Computed values

formula  case  theory  remark  result
bare TiN(100)  reaction [C5H7O2]* + Zr(NMe2)4 → NMe2* + [C5H7O2]Zr(NMe2)3* (Zr(NMe2)4 = tetrakis(dimethylamido)zirconium) at a full inhibitor layer of acetylacetone (enol) (bound by Hacac → C5H7O2* + ½ H2; 3.4 per nm²), less one molecule per cell,, 1.78 nm² cell, gas at 10 Pa  transition-state theory on optB88-vdW//r2SCAN+rVV10  not checked against measurements; from a constrained structure, not a true saddle; other bonds change too; the top may be a constrained point on the way into the layer; with estimated vibrations  log10 of the reverse rate constant in s⁻¹ (250 °C) 0.2
a-Si₃N₄ slab terminated by NH₂ (4.3 nm⁻²) and NH (4.3 nm⁻²)  reaction [C2H4S2]H* + Hf(NMe2)4 → [C2H4S2]Hf(NMe2)3* + HNMe2 (Hf(NMe2)4 = tetrakis(dimethylamido)hafnium) at a full inhibitor layer of 1,2-ethanedithiol (bound by ethanedithiol + NH2* → C2H5S2* + NH3; 3.4 per nm²), less one molecule per cell,, 1.16 nm² cell, gas at 10 Pa  transition-state theory on r2SCAN+rVV10  not checked against measurements; its edge-sharing tetrahedra may be unusually reactive; one patch of a glass that a learned potential made; the reference layer relaxed to a lower form; the slab has a lower form; with estimated vibrations  Arrhenius activation energy of the reaction from the adsorbed state (250 °C) 0.21 eV; log10 of the prefactor of the reaction from the adsorbed state in s⁻¹ (250 °C) 13.1; log10 of the rate constant of the reaction from the adsorbed state in s⁻¹ (250 °C) 11.0; log10 of the reverse rate constant in s⁻¹ (250 °C) 8.0; log10 of the reaction probability per collision (250 °C) -0.8
bare (0001) face of ruthenium  reaction HfCp(NMe2)3 → C11H22HfN3* + H* (by C-H scission; HfCp(NMe2)3 = (cyclopentadienyl)tris(dimethylamido)hafnium) at a full inhibitor layer of butyl(dimethylamino)dimethylsilane (bound by SiMe2(nBu)(NMe2) → SiC8H20N* + ½ H2; 1.9 per nm²), 1.57 nm² cell, gas at 10 Pa  transition-state theory on optB88-vdW//r2SCAN+rVV10  not checked against measurements; a product has no bond to the surface, and might desorb; the inhibitors move aside, over an unknown barrier; with estimated vibrations  log10 of the reverse rate constant in s⁻¹ (250 °C) 7.2
bare (110) face of tungsten  reaction [C4H9S]* + Zr(NMe2)4 → NMe2* + [C4H9S]Zr(NMe2)3 (Zr(NMe2)4 = tetrakis(dimethylamido)zirconium) at a full inhibitor layer of butanethiol (bound by BuSH → C4H9S* + ½ H2; 6.1 per nm²), less one molecule per cell,, 1.48 nm² cell, gas at 10 Pa  transition-state theory on optB88-vdW//r2SCAN+rVV10  not checked against measurements; from a constrained structure, not a true saddle; the reference layer relaxed to a lower form; with estimated vibrations  log10 of the rate constant of the reaction from the adsorbed state in s⁻¹ (250 °C) -44.3
bare (111) face of copper  reaction [C6H6N]* + HfCp2Me2 → Me* + [C6H6N]Hf(C5H5)2Me (HfCp2Me2 = bis(cyclopentadienyl)dimethylhafnium) at a full inhibitor layer of aniline (bound by aniline → C6H6N* + ½ H2; 5.4 per nm²), less one molecule per cell,, 1.48 nm² cell, gas at 10 Pa  transition-state theory on r2SCAN+rVV10  not checked against measurements; a surface atom is drawn up, over an unknown barrier; an inhibitor lifts off the surface, over an unknown barrier; from a constrained structure, not a true saddle; with estimated vibrations  log10 of the net rate per site in s⁻¹, ignoring competing reactions (150 °C) -16.9; log10 of the net rate per site in s⁻¹, ignoring competing reactions (250 °C) -13.7; log10 of the net rate per site in s⁻¹, ignoring competing reactions (350 °C) -11.8
bare (110) face of molybdenum  H2 adsorbed on a full inhibitor layer of pyridine (bound by pyridine → C5H4N* + ½ H2; 4.6 per nm²), 1.54 nm² cell  transition-state theory on rev-vdW-DF2//r2SCAN+rVV10  r2SCAN+rVV10 missed its lab check on layers' densities and losses  log10 of the rate constant of molecular desorption in s⁻¹ (150 °C) 12.9; log10 of the rate constant of molecular desorption in s⁻¹ (250 °C) 12.8; log10 of the rate constant of molecular desorption in s⁻¹ (350 °C) 12.8; log10 of the rate constant of molecular desorption in s⁻¹ (450 °C) 12.7
pristine NiAl(110)  tricarbonyl(trimethylenemethane)ruthenium adsorbed, 0.92 nm² cell  RPBE//r2SCAN+rVV10  not checked against measurements; the adsorbed molecule has a nearly broken bond  molecular adsorption energy (negative if bound) 0.91 eV
methylated a-SiO₂ slab modeling SiOCH, bearing 2.8 Si-CH₃ groups and 1.4 OH groups per nm²  reaction O-H* + SiH(NMe2)3 → O-SiH(NMe2)2* + HNMe2 (SiH(NMe2)3 = tris(dimethylamino)silane), 1.45 nm² cell  rev-vdW-DF2//r2SCAN+rVV10  not checked against measurements; one patch of a glass that a learned potential made; the slab may have a lower form  reaction energy (from the separated reactants to the adsorbed products) -1.27 eV; desorption energy of the gaseous product 0.33 eV
a-HfO₂ with an OH site density of 6.7 sites/nm²  tetrakis(dimethylamido)hafnium adsorbed on a full inhibitor layer of 1-hexyne (bound by BuCCH + OH* → C6H9* + H2O; 5.0 per nm²), less one molecule per cell,, 1.19 nm² cell  optB88-vdW//r2SCAN+rVV10  not checked against measurements; one patch of a glass that a learned potential made  molecular adsorption energy (negative if bound) -1.14 eV
Si(100)-2×1 fully covered by H–Si–Si–OH dimers with the same orientation along the row  reaction Si-H* + MoCl5 → Si-Cl* + MoHCl4, 1.18 nm² cell, gas at 10 Pa  transition-state theory on r2SCAN+rVV10  this method missed its lab check on sticking probabilities; a lower path may exist; a lower, reacted state exists; includes a surface proton's move; with estimated vibrations  log10 of the prefactor of the reaction from the adsorbed state in s⁻¹ (250 °C) 14.9; log10 of the rate constant of the reaction from the adsorbed state in s⁻¹ (250 °C) 2.7